Relaxed structures from a DFT study of C on O's site next to Sc on Hf's site in HfZrO4 (Pc); polar orthorhombic phase, Hf and Zr in alternate (001) planes, at a 3-fold site of O

They can include metastable forms, forms that only their symmetry keeps from distorting, and reference structures, such as a clean host or a free molecule. Many lattices were held, and may come from another functional. Learned potentials proposed many of the starting structures, and made any amorphous part.

A supercell with the defect (1 C, 15 Hf, 63 O, 1 Sc and 16 Zr atoms, charge -1), relaxed in r2SCAN:
96
Lattice="10.5309 0 -0.0159 -0.0154 5.0511 10.1562 5.2654 -10.1022 -0.008" pbc="T T T"
Hf 5.434 -8.929 0.001
Hf 10.712 -8.948 0.009
Hf 8.092 -6.225 -0.003
Hf 10.732 -3.867 0.029
Hf 8.066 -1.162 -0.005
O 6.698 -5.245 1.246
O 1.431 -0.202 1.243
O 6.748 -0.114 1.207
O 11.987 -5.253 1.264
O 4.099 -4.878 1.271
O 9.333 -4.856 1.265
O 4.043 0.166 1.259
O 9.348 0.176 1.255
O 3.305 -2.198 1.619
O 5.986 -2.853 1.737
O 5.965 -7.965 1.815
O 11.2 -7.915 1.815
O 13.859 -7.253 1.769
O 8.592 -7.202 1.825
O 8.601 -2.171 1.816
O 11.263 -2.896 1.859
Zr 5.102 -6.281 2.541
Zr 10.394 -6.204 2.549
Zr 7.702 -3.859 2.506
Zr 13.141 -3.863 2.519
Zr 10.398 -1.186 2.513
Zr 2.485 1.17 2.525
Zr 7.729 1.162 2.515
Zr 4.937 -1.295 2.653
O 6.48 -5.265 3.802
O 3.822 -5.069 3.8
O 11.732 -5.093 3.819
O 9.068 -4.835 3.822
O 1.214 -0.174 3.804
O 6.472 -0.211 3.803
O 9.103 0.157 3.806
O 3.901 0.312 3.816
C 4.006 -2.498 4.207
O 12.411 -7.892 4.315
O 7.048 -2.811 4.324
O 15.059 -7.31 4.36
O 9.838 -7.166 4.401
O 13.056 -2.812 4.355
O 9.871 -2.206 4.367
O 1.913 2.175 4.379
Hf 5.434 1.175 5.046
Hf 13.311 -6.258 5.089
Hf 8.044 -6.243 5.064
Hf 5.411 -3.938 5.073
Hf 10.613 -3.929 5.122
Hf 8.051 -1.167 5.051
Hf 10.695 1.145 5.071
Sc 2.802 -0.93 5.163
O 11.922 -5.237 6.321
O 9.29 -4.859 6.328
O 14.556 -4.866 6.332
O 6.672 -0.196 6.311
O 9.284 0.185 6.33
O 6.685 -5.268 6.356
O 11.883 -0.138 6.392
O 4.061 0.266 6.377
O 11.218 -2.865 6.826
O 5.929 -2.894 6.88
O 8.58 -2.178 6.855
O 0.665 2.191 6.892
O 5.971 2.174 6.868
O 3.3 2.905 6.9
O 8.576 2.88 6.904
O 3.277 -2.088 7.067
Zr 10.374 -6.251 7.597
Zr 15.622 -6.24 7.615
Zr 7.704 -3.852 7.612
Zr 12.993 -3.831 7.6
Zr 5.065 -1.186 7.607
Zr 10.369 -1.167 7.614
Zr 2.453 1.204 7.645
Zr 7.722 1.165 7.61
O 6.468 -5.215 8.883
O 11.738 -5.237 8.868
O 9.125 -4.835 8.863
O 14.366 -4.849 8.889
O 6.483 -0.185 8.88
O 11.738 -0.178 8.915
O 3.84 0.203 8.921
O 9.119 0.194 8.894
O 7.174 -2.857 9.443
O 12.412 -2.855 9.431
O 9.801 -2.191 9.431
O 1.874 2.217 9.423
O 7.173 2.194 9.419
O 4.533 2.854 9.374
O 4.562 -2.172 9.483
O 9.812 2.87 9.465
Hf 13.327 -1.183 10.133
Hf 5.434 1.184 10.137
Hf 2.802 3.911 10.097

A supercell with the defect (1 C, 15 Hf, 63 O, 1 Sc and 16 Zr atoms, charge -1), relaxed in HSE06:
96
Lattice="10.5309 0 -0.0159 -0.0154 5.0511 10.1562 5.2654 -10.1022 -0.008" pbc="T T T"
Hf 5.432 -8.922 0.012
Hf 10.71 -8.942 0.017
Hf 8.092 -6.23 0.008
Hf 13.338 -6.241 -0.012
Hf 5.448 -3.86 -0.006
Hf 10.733 -3.859 0.04
Hf 8.067 -1.167 0.001
O 6.771 -0.089 1.2
O 6.715 -5.228 1.253
O 12 -5.24 1.268
O 4.113 -4.888 1.281
O 9.349 -4.865 1.272
O 1.444 -0.186 1.254
O 4.055 0.157 1.267
O 9.364 0.164 1.262
O 3.322 -2.213 1.606
O 6 -2.835 1.727
O 5.978 -7.944 1.802
O 11.213 -7.895 1.8
O 13.872 -7.269 1.756
O 8.605 -7.216 1.811
O 11.279 -2.875 1.843
O 8.613 -2.185 1.8
Zr 7.701 -3.852 2.517
Zr 13.147 -3.863 2.523
Zr 10.396 -1.187 2.523
Zr 2.483 1.175 2.536
Zr 7.727 1.165 2.524
Zr 5.098 -6.282 2.557
Zr 10.392 -6.204 2.557
Zr 4.933 -1.302 2.663
O 6.457 -5.248 3.809
O 3.795 -5.088 3.799
O 11.705 -5.068 3.816
O 9.046 -4.849 3.829
O 1.199 -0.163 3.81
O 6.458 -0.197 3.802
O 9.087 0.143 3.808
O 3.886 0.301 3.822
C 4.005 -2.51 4.185
O 12.397 -7.879 4.299
O 15.049 -7.326 4.344
O 7.041 -2.799 4.308
O 13.074 -2.796 4.33
O 9.864 -2.221 4.347
O 7.166 -7.913 4.352
O 9.825 -7.176 4.384
Hf 13.307 -6.267 5.102
Hf 8.037 -6.249 5.075
Hf 5.409 -3.925 5.087
Hf 10.595 -3.931 5.136
Hf 8.046 -1.169 5.06
Hf 10.695 1.149 5.083
Hf 5.427 1.179 5.05
Sc 2.807 -0.942 5.179
O 11.928 -5.227 6.323
O 9.296 -4.876 6.341
O 14.566 -4.88 6.337
O 6.683 -0.185 6.317
O 9.295 0.172 6.337
O 6.697 -5.256 6.368
O 11.897 -0.125 6.401
O 4.073 0.25 6.385
O 11.229 -2.848 6.809
O 8.592 -2.197 6.838
O 5.944 -2.878 6.868
O 0.678 2.208 6.879
O 5.981 2.188 6.852
O 3.312 2.884 6.884
O 8.588 2.862 6.893
O 3.296 -2.112 7.048
Zr 10.37 -6.26 7.608
Zr 15.62 -6.242 7.624
Zr 7.703 -3.849 7.623
Zr 12.987 -3.83 7.605
Zr 5.063 -1.19 7.619
Zr 10.367 -1.168 7.623
Zr 7.716 1.165 7.619
Zr 2.451 1.207 7.656
O 6.451 -5.201 8.89
O 11.719 -5.224 8.867
O 14.349 -4.86 8.89
O 9.106 -4.849 8.869
O 6.464 -0.169 8.883
O 11.719 -0.164 8.918
O 3.821 0.189 8.926
O 9.098 0.178 8.894
O 7.164 -2.843 9.427
O 12.401 -2.84 9.408
O 9.791 -2.201 9.413
O 1.865 2.231 9.409
O 7.161 2.208 9.4
O 4.522 2.84 9.358
O 9.803 2.859 9.448
O 4.552 -2.183 9.468
Hf 2.798 3.909 10.111

A supercell with the defect (1 C, 15 Hf, 63 O, 1 Sc and 16 Zr atoms, charge -1), relaxed in PBEsol:
96
Lattice="10.5309 0 -0.0159 -0.0154 5.0511 10.1562 5.2654 -10.1022 -0.008" pbc="T T T"
Hf 5.434 -8.928 0
Hf 10.713 -8.95 0.011
Hf 8.094 -6.226 -0.004
Hf 10.731 -3.865 0.028
Hf 8.068 -1.161 -0.006
O 1.431 -0.2 1.249
O 6.754 -0.107 1.21
O 11.986 -5.252 1.27
O 6.696 -5.246 1.252
O 4.098 -4.877 1.276
O 9.331 -4.857 1.272
O 4.045 0.161 1.27
O 9.351 0.176 1.264
O 3.302 -2.197 1.623
O 5.988 -2.853 1.739
O 5.971 -7.96 1.812
O 11.208 -7.909 1.812
O 13.866 -7.254 1.764
O 8.598 -7.208 1.821
O 8.605 -2.175 1.812
O 11.266 -2.893 1.857
Zr 5.098 -6.279 2.539
Zr 10.392 -6.203 2.547
Zr 7.698 -3.861 2.504
Zr 13.138 -3.865 2.517
Zr 10.396 -1.186 2.513
Zr 2.483 1.167 2.522
Zr 7.73 1.163 2.515
Zr 4.928 -1.306 2.668
O 6.48 -5.266 3.805
O 3.825 -5.06 3.804
O 11.73 -5.09 3.821
O 9.064 -4.835 3.827
O 1.214 -0.175 3.807
O 6.474 -0.209 3.804
O 9.105 0.16 3.81
O 3.901 0.307 3.821
C 3.982 -2.506 4.197
O 12.412 -7.89 4.309
O 7.042 -2.808 4.315
O 15.058 -7.306 4.352
O 9.838 -7.165 4.395
O 13.062 -2.812 4.357
O 9.867 -2.205 4.362
O 1.915 2.17 4.372
Hf 5.437 1.175 5.044
Hf 13.311 -6.255 5.089
Hf 8.044 -6.246 5.063
Hf 5.417 -3.935 5.069
Hf 10.606 -3.932 5.126
Hf 8.052 -1.165 5.051
Hf 10.696 1.146 5.069
Sc 2.803 -0.92 5.161
O 11.918 -5.237 6.328
O 9.285 -4.863 6.337
O 14.555 -4.863 6.338
O 6.671 -0.193 6.318
O 9.284 0.185 6.337
O 6.682 -5.267 6.362
O 11.883 -0.139 6.399
O 4.059 0.267 6.382
O 11.217 -2.864 6.826
O 5.935 -2.889 6.872
O 8.583 -2.182 6.852
O 0.67 2.197 6.885
O 5.973 2.177 6.866
O 3.303 2.901 6.899
O 8.58 2.878 6.9
O 3.281 -2.095 7.055
Zr 10.371 -6.25 7.597
Zr 15.619 -6.236 7.611
Zr 7.698 -3.853 7.612
Zr 12.989 -3.832 7.598
Zr 5.059 -1.185 7.604
Zr 10.365 -1.167 7.614
Zr 2.448 1.204 7.644
Zr 7.72 1.165 7.609
O 6.465 -5.215 8.886
O 11.736 -5.238 8.871
O 9.124 -4.832 8.867
O 14.363 -4.847 8.892
O 6.481 -0.186 8.882
O 11.735 -0.176 8.917
O 3.837 0.204 8.922
O 9.116 0.195 8.897
O 7.173 -2.86 9.437
O 12.411 -2.855 9.422
O 9.802 -2.188 9.427
O 1.876 2.216 9.42
O 7.174 2.193 9.414
O 4.533 2.857 9.373
O 4.561 -2.169 9.474
O 9.813 2.873 9.456
Hf 13.326 -1.182 10.131
Hf 5.436 1.183 10.136
Hf 2.803 3.913 10.097

A supercell with the defect (1 C, 15 Hf, 63 O, 1 Sc and 16 Zr atoms, charge -1), relaxed in RPBE:
96
Lattice="10.5309 0 -0.0159 -0.0154 5.0511 10.1562 5.2654 -10.1022 -0.008" pbc="T T T"
Hf 10.713 -8.953 0.003
Hf 8.094 -6.226 -0.012
Hf 10.734 -3.868 0.021
Hf 8.064 -1.16 -0.012
O 6.683 -5.262 1.243
O 1.416 -0.217 1.236
O 6.723 -0.14 1.216
O 11.976 -5.261 1.265
O 4.087 -4.868 1.268
O 9.319 -4.845 1.262
O 4.029 0.173 1.259
O 9.331 0.188 1.253
O 3.291 -2.19 1.622
O 5.956 -7.979 1.833
O 11.192 -7.925 1.835
O 8.584 -7.193 1.845
O 13.851 -7.245 1.789
O 5.973 -2.868 1.761
O 8.592 -2.161 1.838
O 11.254 -2.91 1.886
Zr 5.103 -6.278 2.526
Zr 10.395 -6.198 2.539
Zr 7.701 -3.865 2.494
Zr 13.142 -3.856 2.521
Zr 10.396 -1.184 2.502
Zr 2.482 1.164 2.512
Zr 7.723 1.153 2.503
Zr 4.922 -1.302 2.656
O 6.495 -5.28 3.791
O 3.842 -5.051 3.795
O 11.752 -5.116 3.815
O 9.085 -4.816 3.812
O 1.227 -0.19 3.793
O 6.476 -0.233 3.798
O 9.114 0.173 3.797
O 3.911 0.316 3.807
C 3.98 -2.496 4.208
O 12.436 -7.919 4.33
O 7.058 -2.828 4.334
O 15.081 -7.285 4.377
O 9.861 -7.146 4.415
O 13.035 -2.831 4.389
O 9.888 -2.181 4.385
O 1.936 2.151 4.395
Hf 8.053 -1.166 5.042
Hf 5.439 1.174 5.039
Hf 13.313 -6.257 5.08
Hf 8.049 -6.241 5.052
Hf 5.409 -3.938 5.056
Hf 10.629 -3.921 5.109
Sc 2.801 -0.919 5.147
Hf 10.696 1.142 5.059
O 6.67 -5.277 6.347
O 11.915 -5.245 6.321
O 14.545 -4.853 6.331
O 9.28 -4.84 6.319
O 6.658 -0.207 6.311
O 9.271 0.2 6.328
O 11.871 -0.155 6.386
O 4.048 0.277 6.371
O 11.209 -2.875 6.85
O 5.918 -2.899 6.887
O 8.568 -2.162 6.877
O 0.655 2.178 6.909
O 5.962 2.164 6.888
O 3.29 2.92 6.919
O 8.564 2.892 6.926
O 3.268 -2.077 7.079
Zr 10.372 -6.242 7.582
Zr 15.618 -6.236 7.603
Zr 7.7 -3.853 7.596
Zr 12.995 -3.831 7.592
Zr 5.064 -1.181 7.596
Zr 10.365 -1.164 7.606
Zr 2.448 1.201 7.633
Zr 7.721 1.16 7.602
O 9.138 -4.814 8.85
O 11.751 -5.253 8.861
O 6.478 -5.227 8.869
O 14.377 -4.835 8.881
O 6.495 -0.203 8.872
O 11.749 -0.192 8.906
O 3.851 0.22 8.911
O 9.132 0.21 8.888
O 12.433 -2.878 9.45
O 9.821 -2.171 9.448
O 1.892 2.198 9.432
O 7.195 2.169 9.439
O 4.554 2.877 9.384
O 7.191 -2.879 9.454
O 4.581 -2.151 9.495
O 9.831 2.892 9.481
Hf 5.418 -3.881 10.146
Hf 13.328 -1.18 10.126
Hf 5.434 1.183 10.128
Hf 2.805 3.915 10.078
